{"formula": "a single P adatom on Ti(0001)", "xc": "transition-state theory on r2SCAN+rVV10 with PBEsol's prefactor", "remark": "this method missed its lab check on barriers", "rate per path of hopping in the easiest direction (25 °C) [s⁻¹]": 4.4e+08, "rate per path of hopping in the easiest direction (100 °C) [s⁻¹]": 3.1e+09, "rate per path of hopping in the easiest direction (250 °C) [s⁻¹]": 2.8e+10, "rate per path of hopping in the easiest direction (400 °C) [s⁻¹]": 9.6e+10}
{"formula": "one Au adatom on the Ru(0001) surface biaxially compressed by 3%", "xc": "transition-state theory on RPBE with r2SCAN+rVV10's prefactor", "remark": "not checked against measurements; only a scale, as the barrier is under 3 kT", "rate per path of hopping in the easiest direction (100 °C) [s⁻¹]": 8.5e+10, "rate per path of hopping in the easiest direction (250 °C) [s⁻¹]": 1.7e+11, "rate per path of hopping in the easiest direction (400 °C) [s⁻¹]": 2.5e+11}
{"formula": "isolated Pd adatom on the bare TaC(100) surface", "xc": "transition-state theory on r2SCAN+rVV10", "remark": "this method missed its lab check on barriers", "rate per path of hopping in the easiest direction (25 °C) [s⁻¹]": 1.4e+06, "rate per path of hopping in the easiest direction (100 °C) [s⁻¹]": 1.8e+07, "rate per path of hopping in the easiest direction (250 °C) [s⁻¹]": 3.2e+08, "rate per path of hopping in the easiest direction (400 °C) [s⁻¹]": 1.6e+09}
{"formula": "Na monomer on Rh(100)", "xc": "transition-state theory on r2SCAN+rVV10", "remark": "this method missed its lab check on barriers; the program warned about an electronic state", "rate per path of hopping in the easiest direction (25 °C) [s⁻¹]": 2.5e+10, "rate per path of hopping in the easiest direction (100 °C) [s⁻¹]": 6.1e+10}
{"formula": "Si monomer on Os(0001)", "xc": "transition-state theory on r2SCAN+rVV10", "remark": "this method missed its lab check on barriers", "rate per path of hopping in the easiest direction (25 °C) [s⁻¹]": 250000, "rate per path of hopping in the easiest direction (100 °C) [s⁻¹]": 7.5e+06, "rate per path of hopping in the easiest direction (250 °C) [s⁻¹]": 3.7e+08, "rate per path of hopping in the easiest direction (400 °C) [s⁻¹]": 3.2e+09}
{"formula": "a single V adatom on bare RuAl(110)", "xc": "transition-state theory on r2SCAN+rVV10 with rev-vdW-DF2's prefactor", "remark": "this method missed its lab check on barriers; the program warned about an electronic state; functionals disagree on its spin; the slab's magnetism may be an artefact", "rate per path of hopping in the easiest direction (25 °C) [s⁻¹]": 0.00017, "rate per path of hopping in the easiest direction (100 °C) [s⁻¹]": 0.41, "rate per path of hopping in the easiest direction (250 °C) [s⁻¹]": 2900, "rate per path of hopping in the easiest direction (400 °C) [s⁻¹]": 400000}
{"formula": "Pt monomer on Ir(110)", "xc": "transition-state theory on PBEsol", "remark": "the same calculation in r2SCAN+rVV10 missed its lab check on barriers", "rate per path of hopping in the easiest direction (25 °C) [s⁻¹]": 5.2e-05, "rate per path of hopping in the easiest direction (100 °C) [s⁻¹]": 0.11, "rate per path of hopping in the easiest direction (250 °C) [s⁻¹]": 630, "rate per path of hopping in the easiest direction (400 °C) [s⁻¹]": 77000}
{"formula": "Na monomer on Ag(111)", "xc": "transition-state theory on PBEsol with r2SCAN+rVV10's prefactor", "remark": "the same calculation in r2SCAN+rVV10 missed its lab check on barriers; only a scale, as the barrier is under 3 kT", "rate per path of hopping in the easiest direction (25 °C) [s⁻¹]": 6.5e+11, "rate per path of hopping in the easiest direction (100 °C) [s⁻¹]": 7.2e+11, "rate per path of hopping in the easiest direction (250 °C) [s⁻¹]": 8.1e+11, "rate per path of hopping in the easiest direction (400 °C) [s⁻¹]": 8.6e+11}
{"formula": "Zr monomer on Cu(100)", "xc": "transition-state theory on PBEsol with r2SCAN+rVV10's prefactor", "remark": "the same calculation in r2SCAN+rVV10 missed its lab check on barriers", "rate per path of hopping in the easiest direction (25 °C) [s⁻¹]": 17000, "rate per path of hopping in the easiest direction (100 °C) [s⁻¹]": 750000, "rate per path of hopping in the easiest direction (250 °C) [s⁻¹]": 5.8e+07, "rate per path of hopping in the easiest direction (400 °C) [s⁻¹]": 6.5e+08}
{"formula": "Hf monomer on Mo(211)", "xc": "transition-state theory on r2SCAN+rVV10", "remark": "this method missed its lab check on barriers; the slab's magnetism may be an artefact", "rate per path of hopping in the easiest direction (25 °C) [s⁻¹]": 93000, "rate per path of hopping in the easiest direction (100 °C) [s⁻¹]": 2.7e+06, "rate per path of hopping in the easiest direction (250 °C) [s⁻¹]": 1.3e+08, "rate per path of hopping in the easiest direction (400 °C) [s⁻¹]": 1.1e+09}
{"formula": "isolated Ge adatom on single-layer hexagonal BN", "xc": "transition-state theory on HSE06//r2SCAN+rVV10 with r2SCAN+rVV10's prefactor", "remark": "the same calculation in r2SCAN+rVV10 missed its lab check on barriers", "rate per path of hopping in the easiest direction (25 °C) [s⁻¹]": 9e+07, "rate per path of hopping in the easiest direction (100 °C) [s⁻¹]": 8.2e+08, "rate per path of hopping in the easiest direction (250 °C) [s⁻¹]": 1e+10, "rate per path of hopping in the easiest direction (400 °C) [s⁻¹]": 4.2e+10}
{"formula": "a single Ni adatom on TiN(111), with a full layer of O in the places of the next N", "xc": "transition-state theory on r2SCAN+rVV10", "remark": "this method missed its lab check on barriers; an idealized termination", "rate per path of hopping in the easiest direction (25 °C) [s⁻¹]": 2.9e+08, "rate per path of hopping in the easiest direction (100 °C) [s⁻¹]": 2.1e+09, "rate per path of hopping in the easiest direction (250 °C) [s⁻¹]": 2e+10, "rate per path of hopping in the easiest direction (400 °C) [s⁻¹]": 6.9e+10}
{"formula": "isolated Al adatom on the bare ZrN(100) surface", "xc": "transition-state theory on RPBE with r2SCAN+rVV10's prefactor", "remark": "the same calculation in r2SCAN+rVV10 missed its lab check on barriers; the program warned about an electronic state", "rate per path of hopping in the easiest direction (25 °C) [s⁻¹]": 1.7e-05, "rate per path of hopping in the easiest direction (100 °C) [s⁻¹]": 0.060, "rate per path of hopping in the easiest direction (250 °C) [s⁻¹]": 640, "rate per path of hopping in the easiest direction (400 °C) [s⁻¹]": 110000}
{"formula": "isolated Au adatom on monolayer MoS₂ under 1.5% biaxial tensile strain", "xc": "transition-state theory on PBEsol", "remark": "the same calculation in r2SCAN+rVV10 missed its lab check on barriers; the prefactor is assumed, and may be tenfold off; only a scale, as the barrier is under 3 kT", "rate per path of hopping in the easiest direction (25 °C) [s⁻¹]": 1.7e+12, "rate per path of hopping in the easiest direction (100 °C) [s⁻¹]": 2.7e+12, "rate per path of hopping in the easiest direction (250 °C) [s⁻¹]": 5.1e+12, "rate per path of hopping in the easiest direction (400 °C) [s⁻¹]": 7.8e+12}
{"formula": "single Cu adatom on 3% biaxially tensile-strained Pt(111)", "xc": "transition-state theory on PBEsol", "remark": "not checked against measurements", "rate per path of hopping in the easiest direction (25 °C) [s⁻¹]": 9.2e+08, "rate per path of hopping in the easiest direction (100 °C) [s⁻¹]": 4.6e+09, "rate per path of hopping in the easiest direction (250 °C) [s⁻¹]": 2.8e+10, "rate per path of hopping in the easiest direction (400 °C) [s⁻¹]": 7.8e+10}
{"formula": "a single Sn adatom on monolayer 1T-SnS2", "xc": "transition-state theory on r2SCAN+rVV10", "remark": "this method missed its lab check on barriers; may depend on the cell and k-mesh", "rate per path of hopping in the easiest direction (25 °C) [s⁻¹]": 6.2e+07, "rate per path of hopping in the easiest direction (100 °C) [s⁻¹]": 5.4e+08, "rate per path of hopping in the easiest direction (250 °C) [s⁻¹]": 6.4e+09, "rate per path of hopping in the easiest direction (400 °C) [s⁻¹]": 2.5e+10}